Calculations on ordered W0.6Mo0.4 [Fmmm] (-1% biaxial strain in the (001) plane) with WC yield an electronic DOS in a window of about ±0.2 eV centered on the Fermi energy of 0.541 states/eV per atom.
Calculations on Co2InSb [Fm-3m] (at 4 GPa) with PBE yield an electronic DOS in a window of about ±0.2 eV centered on the Fermi energy of 0.878 states/eV per atom, a mean carrier speed at the Fermi energy of 2.276 10⁵ m/s, a spin polarization near the Fermi level of -63.12 % and a maximum atom-resolved spin moment of 0.739 μ_B.